Computed values

| formula | system | method | remark | result |
|---|---|---|---|---|
| perovskite-structured GdScO3 | (111) film at -2% biaxial strain, space group P21/c, pseudocubic axes a ≤ b ≤ c, single domain at 0 K and fixed strain | r2SCAN+rVV10 with PBEsol's Born charges and ε∞ | not checked against measurements | permittivity between fields of ±1 MV/cm (normal to the film) 24.5; polarization induced by 1 MV/cm (normal to the film) 2.08 μC/cm²; energy density stored at 1 MV/cm (normal to the film) 1.03 J/cm³ |
| rutile-phase TiO2 containing 1 Nd and 1 Ta in place of Ti atoms per 16 formula units | lowest arrangement found, stress-free, space group Cm, the ideal rutile cell's axes a ≤ b, single domain at 0 K and fixed strain | r2SCAN+rVV10 with PBEsol's Born charges and ε∞ | this method missed its lab check; the rutile cell is partly reconstructed; the rutile cell can't hold a distortion that may lower it; the cell is polar, so this may be a frozen ferroelectric's response; undoped rutile TiO2 comes out much too soft | permittivity between fields of ±1 MV/cm (along b) 225; polarization induced by 1 MV/cm (along b, in the stiffer sense) 18.22 μC/cm²; energy density stored at 1 MV/cm (along b, in the stiffer sense) 9.11 J/cm³; polarization induced by 1 MV/cm (along b, in the softer sense) 21.46 μC/cm²; energy density stored at 1 MV/cm (along b, in the softer sense) 10.17 J/cm³ |
| rocksalt CaO with 2 Ca replaced by Sr in a supercell of 16 formula units | one quasi-random cell, stress-free, space group Fmmm, pseudocubic axes a ≤ b ≤ c, single domain at 0 K and fixed strain | PBEsol | not checked against measurements | permittivity between fields of ±1 MV/cm (along c) 17.3; polarization induced by 1 MV/cm (along c) 1.44 μC/cm²; energy density stored at 1 MV/cm (along c) 0.73 J/cm³ |
| (110)-stacked superlattice of MgO and ZnO, both in the sodium chloride structure | 1 and 1 cation planes in turn, stress-free, space group P4/mmm, pseudocubic axes a ≤ b, single domain at 0 K and fixed strain | r2SCAN+rVV10 with PBEsol's Born charges and ε∞ | not checked against measurements; r2SCAN+rVV10 misses the rise in permittivity seen in real (Be,Mg)O films | permittivity between fields of ±1 MV/cm (normal to the layers) 15.0; polarization induced by 1 MV/cm (normal to the layers) 1.24 μC/cm²; energy density stored at 1 MV/cm (normal to the layers) 0.62 J/cm³ |
| perovskite BaTiO3 with 2 Ba replaced by Ca and 2 Ti by Zr in a supercell of 8 formula units | one quasi-random cell, stress-free, space group Cm, pseudocubic axes a ≤ b ≤ c, single domain at 0 K and fixed strain | LDA | the same calculation in r2SCAN+rVV10 missed its lab check; seems to include a switch that may be irreversible; the cell is polar, so this may be a frozen ferroelectric's response | permittivity between fields of ±1 MV/cm (along b) 138; polarization induced by 1 MV/cm (along b, in the stiffer sense) 7.32 μC/cm²; energy density stored at 1 MV/cm (along b, in the stiffer sense) 3.14 J/cm³; polarization induced by 1 MV/cm (along b, in the softer sense) 16.93 μC/cm²; energy density stored at 1 MV/cm (along b, in the softer sense) 4.71 J/cm³ |
| anatase TiO2 with 3 Sb for Ti and 1 Li for Ti in 16 formula units | lowest arrangement found, stress-free, space group C2, the ideal anatase cell's axes a ≤ b, single domain at 0 K and fixed strain | r2SCAN+rVV10 with PBEsol's Born charges and ε∞ | this method missed its lab check | permittivity between fields of ±1 MV/cm (along b) 35.9; polarization induced by 1 MV/cm (along b, in the stiffer sense) 3.08 μC/cm²; energy density stored at 1 MV/cm (along b, in the stiffer sense) 1.53 J/cm³; polarization induced by 1 MV/cm (along b, in the softer sense) 3.10 μC/cm²; energy density stored at 1 MV/cm (along b, in the softer sense) 1.55 J/cm³ |
| Er-doped rutile TiO2 with 1 Er replacing Ti and 1 interstitial H per 16 formula units | lowest arrangement found, stress-free, space group P1, the ideal rutile cell's axes a ≤ b, single domain at 0 K and fixed strain | PBEsol | the same calculation in r2SCAN+rVV10 missed its lab check; the rutile cell can't hold a distortion that may lower it; seems to include a switch that may be irreversible; the cell is polar, so this may be a frozen ferroelectric's response; undoped rutile TiO2 comes out much too soft | permittivity between fields of ±1 MV/cm (along c) 336; polarization induced by 1 MV/cm (along c, in the stiffer sense) 18.15 μC/cm²; energy density stored at 1 MV/cm (along c, in the stiffer sense) 7.68 J/cm³; polarization induced by 1 MV/cm (along c, in the softer sense) 41.22 μC/cm²; energy density stored at 1 MV/cm (along c, in the softer sense) 14.87 J/cm³ |
| NaCl-type MgO supercell (16 f.u.) with 2 Ga substituting for Mg and 1 Mg vacancy | lowest arrangement found, stress-free, space group I4/mmm, pseudocubic axes a ≤ b ≤ c, single domain at 0 K and fixed strain | LDA | not checked against measurements; r2SCAN+rVV10 misses the rise in permittivity seen in real (Be,Mg)O films | permittivity between fields of ±1 MV/cm (along c) 13.9; polarization induced by 1 MV/cm (along c) 1.14 μC/cm²; energy density stored at 1 MV/cm (along c) 0.57 J/cm³ |